{"formula": "amorphous SiO2 with 4.1 OH per nm²", "case": "band of the O-H stretch of hydrogen-bonded OH bonded to Si (the lower in wavenumber of 2 such; one mode per cell) at the reacting site after the step O-H* + O-Hf(OH)3* → (O)2Hf(OH)2* + H2O (earlier: HfCl4 binds at O-H and loses Cl as HCl, then H2O replaces the grafted group's Cl with OH, releasing HCl (three times)), 1.5 nm² cell", "xc": "DFT-PBEsol", "remark": "one small patch, and a learned potential made the glass; the product may have lower forms", "average interatomic distance in the bonds that stretch [angstrom]": 1.011}